{"compound": "amorphous InGaO_x (In/Ga = 3/1)", "system": "O atom (bonded to 4 In; 3.44 Å from the defect) at an O vacancy holding one H (charge +1; as H on metal; the missing O was bonded to 3 In; nearest metals In at 2.0 Å, In at 2.1 Å, In at 2.2 Å, In at 3.7 Å and In at 3.7 Å)", "method": "LAK on r2SCAN geometries", "remark": "such values missed their lab check; a learned potential made the glass", "C_Q(¹⁷O) [MHz]": -1.29}
{"compound": "the reaction CH2CCHC* → CHCCHC* + H* on Co(0001)", "method": "RPBE//rev-vdW-DF2", "remark": "not checked against measurements", "reaction energy E_rxn, non-interacting separate adsorbates [eV]": -0.32}